Calculated properties

Q: What does MACE-MPA-0 (machine-learned potential) give for α-zirconium [P63/mmc]?
A: The minimum optical phonon frequency ω_min at the Γ point (imaginary modes negative) is 63.61 cm^-1.

Task: estimate the PET-OMat-S (machine-learned potential) result for GeZrO3 [Amm2].
Answer: minimum optical phonon frequency ω_min at the Γ point (imaginary modes negative) -224.5 cm^-1

Q: What does PBEsol give for trigonal lanthanum molybdenum oxide (La2MoO6) [P-31m]?
A: The minimum optical phonon frequency ω_min at the Γ point (imaginary modes negative) is -106.7 cm^-1, the average electronic part of the relative permittivity is 6.469 and the long-wavelength index of refraction (isotropic average) is 2.543.

Q: What does PBEsol give for trigonal Al2Cu intermetallic [P-3m1] (biaxial ε∥ = +2%, (0001) plane)?
A: The minimum optical phonon frequency ω_min at the Γ point (imaginary modes negative) is 159.4 cm^-1.

Task: estimate the PET-MAD-S 1.6 (machine-learned potential) result for monoclinic Ge8SSe3Te4 [C2/m].
Answer: minimum optical phonon frequency ω_min at the Γ point (imaginary modes negative) -126.8 cm^-1

Q: What does PW91 give for a two-dimensional structure of BN (boron nitride) (biaxially strained in plane by +1.6%)?
A: The minimum optical phonon frequency ω_min at the Γ point (imaginary modes negative) is 812.6 cm^-1.

Q: What does PET-OMAD-S (machine-learned potential) give for trigonal AlWCN [P3m1]?
A: The minimum optical phonon frequency ω_min at the Γ point (imaginary modes negative) is 109.7 cm^-1.

Task: estimate the MACE-MPA-0 (machine-learned potential) result for tetragonal MoGeSi [P4mm].
Answer: minimum optical phonon frequency ω_min at the Γ point (imaginary modes negative) 80.39 cm^-1

Q: What does SevenNet-0+D3(BJ) (machine-learned potential) give for Y2InN3 [Immm]?
A: The minimum optical phonon frequency ω_min at the Γ point (imaginary modes negative) is 104.3 cm^-1.

Task: estimate the MACE-MPA-0 (machine-learned potential) result for AgAuPb4 [I422].
Answer: minimum optical phonon frequency ω_min at the Γ point (imaginary modes negative) 34.28 cm^-1

Task: estimate the PBE+D3(BJ) result for trigonal ZrS2 (zirconium disulfide) [P-3m1] (at the lattice parameters of TiS2).
Answer: minimum optical phonon frequency ω_min at the Γ point (imaginary modes negative) 173.9 cm^-1

Task: estimate the PBEsol result for rutile-type iridium oxide (biaxial ε∥ = -0.75%, (001) plane).
Answer: minimum optical phonon frequency ω_min at the Γ point (imaginary modes negative) 166.2 cm^-1

Task: estimate the PET-MAD-S 1.6 (machine-learned potential) result for tetragonal BaZn2PAs [P4mm].
Answer: minimum optical phonon frequency ω_min at the Γ point (imaginary modes negative) 60.76 cm^-1

Q: What does GFN1-xTB (tight binding) give for trigonal ordered Ge1.5Si0.5C [P3m1]?
A: The minimum optical phonon frequency ω_min at the Γ point (imaginary modes negative) is 54.29 cm^-1.

Q: What does PBE give for dhcp aluminum (under +1.5% shear between [1-100] and [11-20])?
A: The minimum optical phonon frequency ω_min at the Γ point (imaginary modes negative) is 79.59 cm^-1.

Task: estimate the MACE-MPA-0 (machine-learned potential) result for trigonal indium gallium aluminum nitride (InGaAl2N4) [P3m1].
Answer: minimum optical phonon frequency ω_min at the Γ point (imaginary modes negative) 86.08 cm^-1

Q: What does MACE-MPA-0 (machine-learned potential) give for trigonal niobium tungsten aluminum nitride (NbW3AlN5) [P3m1]?
A: The minimum optical phonon frequency ω_min at the Γ point (imaginary modes negative) is 25.90 cm^-1.

Task: estimate the PBE+D3 result for In2AsSb [P-4m2].
Answer: minimum optical phonon frequency ω_min at the Γ point (imaginary modes negative) 32.43 cm^-1

Q: What does PET-MAD-S 1.6 (machine-learned potential) give for trigonal Cr3TaCN3 [P3m1] ([0001] axis strained uniaxially by -0.8%)?
A: The minimum optical phonon frequency ω_min at the Γ point (imaginary modes negative) is 139.7 cm^-1.

Q: What does PET-OMAD-S (machine-learned potential) give for orthorhombic Ge3C [Pmn21]?
A: The minimum optical phonon frequency ω_min at the Γ point (imaginary modes negative) is 66.81 cm^-1.

Task: estimate the MACE-MPA-0 (machine-learned potential) result for tetragonal NbNiAl2 intermetallic [I-4m2] (biaxial ε∥ = -1.5%, (001) plane).
Answer: minimum optical phonon frequency ω_min at the Γ point (imaginary modes negative) 120.8 cm^-1

Task: estimate the LDA result for hexagonal ordered GaSe0.5S0.5 [P-6m2].
Answer: minimum optical phonon frequency ω_min at the Γ point (imaginary modes negative) 16.36 cm^-1

Q: What does PBEsol give for monoclinic Sc2InBN4 [P2/m]?
A: The minimum optical phonon frequency ω_min at the Γ point (imaginary modes negative) is -101.8 cm^-1.

Task: estimate the PBE+D3(BJ) result for CsCl-type CaTl (under +3.38% shear between [001] and [110]).
Answer: minimum optical phonon frequency ω_min at the Γ point (imaginary modes negative) 128.3 cm^-1